A neutral N interstitial in BaPd2Bi3 (R-3m) (24-atom cell) was studied in r2SCAN, where its largest shift of a host atom equals 0.361 Å.

The neutral As vacancy (site 3 of 4) in Ga3BAs4 (#156) (calculated in a cell of 32 atoms) was studied in r2SCAN, where its largest shift of a host atom equals 0.379 Å.

The neutral Ga vacancy (12-fold site) in AgGa4Al3 (#2) (calculated in a cell of 32 atoms) was studied in PBEsol (remark: doubtful: the cells may differ in a second way, such as a distortion that only some of them made, so their differences needn't come from the stated change), where its largest shift of a host atom equals 1.013 Å.

A neutral Ar interstitial in Ti10Al3Sb3 (#189) (calculated in a cell of 32 atoms) was studied in r2SCAN, where its largest shift of a host atom equals 0.238 Å.

A neutral H interstitial in Sr4HfO6 (R-3c) (44-atom cell) was studied in r2SCAN, where its largest shift of a host atom equals 0.295 Å.

A neutral Li interstitial in Na2NiH4 (#139) (calculated in a cell of 35 atoms) was studied in r2SCAN, where its largest shift of a host atom equals 1.600 Å.

Within r2SCAN, a neutral H interstitial in Au3In2Sb (C2/m) (36-atom cell) is found to have a largest shift of a host atom of 0.237 Å.

A neutral H interstitial in CsMnCl3 (#221) (calculated in a cell of 30 atoms) was studied in r2SCAN, where its largest shift of a host atom equals 0.463 Å.

Within r2SCAN, a neutral Ti-on-Fe antisite defect (site 2 of 3) in Ti4Fe3Pd (#123) (calculated in a cell of 32 atoms) (remark: doubtful) is found to have a largest shift of a host atom of 0.077 Å.

Within rVV10, a neutral H interstitial in HfTaSnSe6 (#8) (calculated in a cell of 27 atoms) is found to have a largest shift of a host atom of 0.200 Å.

A neutral O interstitial in NbWCN (#8) (calculated in a cell of 24 atoms) was studied in r2SCAN, where its largest shift of a host atom equals 0.623 Å.

Within r2SCAN, neutral interstitial Sb in In4PSb3 (#160) (calculated in a cell of 32 atoms) is found to have a largest shift of a host atom of 2.472 Å.

Within r2SCAN, a neutral C interstitial in Ag2In6Sn (Cm) (27-atom cell) is found to have a largest shift of a host atom of 0.500 Å.

A neutral Cu interstitial in ZrVO4 (#13) (calculated in a cell of 24 atoms) was studied in r2SCAN, where its largest shift of a host atom equals 0.162 Å.

The neutral Sr vacancy (site 3 of 3) in Sr7Au3 (#186) (calculated in a cell of 40 atoms) was studied in r2SCAN, where its largest shift of a host atom equals 0.287 Å.

A neutral H interstitial in BaLa2RuO6 (#148) (calculated in a cell of 40 atoms) was studied in HSE06, where its largest shift of a host atom equals 0.499 Å.

Neutral interstitial P in Ga5AlP2As4 (#156) (calculated in a cell of 36 atoms) was studied in r2SCAN, where its largest shift of a host atom equals 1.357 Å.

Within r2SCAN, a neutral F vacancy in Fr2KAgF6 (Fm-3m) (30-atom cell) is found to have a largest shift of a host atom of 0.278 Å.

Within rev-vdW-DF2, a neutral Ar interstitial in SnPtS4 (#156) (calculated in a cell of 24 atoms) is found to have a largest shift of a host atom of 0.385 Å.

A neutral Cu interstitial in CoCu3In6 (P3m1) (30-atom cell) was studied in r2SCAN, where its largest shift of a host atom equals 0.356 Å.

A neutral Al interstitial in Li5AlS4 (P21/m) (40-atom cell) was studied in r2SCAN, where its largest shift of a host atom equals 1.236 Å.

Neutral interstitial Ge in LaGeI (#164) (calculated in a cell of 24 atoms) was studied in r²SCAN+D3(BJ), where its largest shift of a host atom equals 1.278 Å.

A neutral O interstitial in Mg5Ta3N8 (#166) (calculated in a cell of 32 atoms) was studied in r2SCAN, where its largest shift of a host atom equals 0.382 Å.

Within r2SCAN, neutral interstitial Ge in CoGeTe (#61) (calculated in a cell of 24 atoms) is found to have a largest shift of a host atom of 1.939 Å.

Neutral interstitial S in La4Cu4O4SSe3 (#99) (calculated in a cell of 32 atoms) was studied in HSE06, where its largest shift of a host atom equals 1.042 Å.

Within r2SCAN, a neutral P-on-As antisite defect in InBPAs (#25) (calculated in a cell of 32 atoms) is found to have a largest shift of a host atom of 0.091 Å.

Neutral interstitial At in SrRhO6At (#149) (calculated in a cell of 27 atoms) was studied in r2SCAN, where its largest shift of a host atom equals 0.603 Å.

Within r2SCAN, a neutral B interstitial in Zr3IrN (Cmcm) (30-atom cell) is found to have a largest shift of a host atom of 0.281 Å.

A neutral F interstitial in Sn4GeSi3 (#38) (calculated in a cell of 32 atoms) was studied in r2SCAN, where its largest shift of a host atom equals 1.001 Å.

Neutral interstitial Pt in Pt5B2 (#2) (calculated in a cell of 28 atoms) was studied in r2SCAN (remark: doubtful: the result may have an error that comes from the set-up or the analysis), where its largest shift of a host atom equals 2.118 Å.

A neutral H interstitial in ZrPtSe2Te2 (#164) (calculated in a cell of 24 atoms) was studied in r²SCAN+D3(BJ), where its largest shift of a host atom equals 0.289 Å.

A neutral Te-on-S antisite (site 2 of 4) in Mo4S4SeTe3 (Cm) (24-atom cell) was studied in r²SCAN+D3(BJ), where its largest shift of a host atom equals 0.154 Å.